First-principles data

## Ti₂NbN₃(001) surface in I4/mmm, t_film = 6.4 Å
DFT-PBEsol results
work function: 3.11 eV